First-principles data

Compound; Symmetry; Case; Method; Remark; Result
Li3Tl; Fm-3m; Ge substituting for Tl, 1 in 8; PBEsol; -; DOS within ~0.4 eV of EF 0.372 states/eV per atom
Cu2MnSiS4; I-42m; (100) facet, 5.3 Å thick; r2SCAN; -; largest local magnetic moment (spin contribution) 4.138 Bohr magnetons
Cu2AlTeSe2; Cmc21; (110) facet, 11.9 Å thick; r2SCAN; -; theoretical electronic band gap 0.0 eV
ZrTiPd; P4/mmm; (101) facet, 12.2 Å thick; HSE06; -; work function φ 3.1 eV
ordered SiS0.5Se1.5; Cm; Cl substituting for Se (site 3 of 3), site fraction 1/18; SOGGA11; -; "theoretical maximum bandgap in the neighbourhood of the Fermi energy 2.082 eV; theoretical energy gap between occupied and unoccupied states 0.265 eV"
CaTi2WO8; C2/m; -; PBEsol; doubtful: two programs disagree under PBEsol; softest optical mode frequency at q = 0 (negative if unstable) 68.04 cm^-1
NbTi5C6; P2/m; neutral Nb-on-Ti antisite (site 2 of 3), 24-atom cell, from the pure elements; LDA; doubtful: it includes the strain energy of another functional's geometry; E_form 0.3 eV
PbO2; Pnma; (001) facet, 8.5 Å thick; SevenNet-0 (machine-learned potential); doubtful: the cells may differ in a second way, such as a distortion that only some of them made, so their differences needn't come from the stated change; surface energy 0.7 J/m²